First-principles data

Q: What does r²SCAN give for Ra2CeIrO6 (space group Fm-3m)?
A: The magnetic moment per atom is 0.10 μB/atom.

Task: estimate the r²SCAN+U result for Na3Ni2FeO6 (space group C2/m).
Answer: magnetic moment per atom 0.00 μB/atom

Task: estimate the r²SCAN result for MnNi2 (space group Pnma).
Answer: magnetic moment per atom 1.69 μB/atom

Q: What does r²SCAN+U give for TlHg2UI6 (space group R-3)?
A: The magnetic moment per atom is 0.00 μB/atom.

Q: What does r²SCAN+U+rVV10 give for Ag3CrCl8 (space group C222)?
A: The magnetic moment per atom is 0.14 μB/atom.

Q: What does r²SCAN give for RuIrF6 (space group R-3)?
A: The magnetic moment per atom is 0.12 μB/atom.

Task: estimate the r²SCAN result for RuOF3 (space group P212121).
Answer: magnetic moment per atom 0.00 μB/atom

Task: estimate the r²SCAN+rVV10 result for C10H12Cl4CoN2 (space group P-1).
Answer: magnetic moment per atom 0.10 μB/atom

Q: What does r²SCAN give for CaPd2F11 (space group I4/mcm)?
A: The magnetic moment per atom is 0.07 μB/atom.

Task: estimate the r²SCAN result for BiTiSe2 (space group C2/c).
Answer: magnetic moment per atom 0.00 μB/atom

Q: What does r²SCAN+U give for PaPuO4 (space group I41/amd)?
A: The magnetic moment per atom is 0.83 μB/atom.

Task: estimate the r²SCAN result for BaPa2F11 (space group Ibam).
Answer: magnetic moment per atom 0.07 μB/atom